Simulation summary

Crystal & Symmetry & Case & Method & Remark & Result \\
\hline
AcZn2PN4 & I-42m & - & HISS & - & calculated widest gap near the Fermi level 3.538 eV; calculated gap between filled and empty levels 3.538 eV \\
ZnNi4O5 & C2/m & neutral O monovacancy (next to 4 Ni and 2 Zn), 30-atom cell & DFT-HSE06 & not the ground state & calculated widest gap near the Fermi level 1.769 eV; calculated gap between filled and empty levels 0.250 eV; net spin moment of the cell 22 μB; largest spin moment on one atom 1.734 μB \\
WMnAl2O8 & Cmmm & Mg on the Al site, 1 in 4 & TASK & - & calculated widest gap near the Fermi level 0.630 eV; calculated gap between filled and empty levels 0.000 eV \\
K4H3F & Pm-3m & - & DFT (LDA) & - & calculated widest gap near the Fermi level 3.061 eV; calculated gap between filled and empty levels 3.061 eV \\
CuBC4N4 & P-43m & - & HSE12 & - & calculated widest gap near the Fermi level 5.308 eV; calculated gap between filled and empty levels 5.308 eV \\
Ga2In6TeSe7 & - & two-dimensional (2D) nanosheet & HISS & - & calculated widest gap near the Fermi level 2.602 eV; calculated gap between filled and empty levels 2.602 eV \\
GdVO4 & I41/amd & Ag substituting for V, 1 in 6 & DFT-HSE06 & doubtful & calculated widest gap near the Fermi level 1.485 eV \\
MgHgZn3Te5 & Cm & - & DFT-HSE06 & - & calculated widest gap near the Fermi level 1.341 eV; calculated gap between filled and empty levels 1.341 eV \\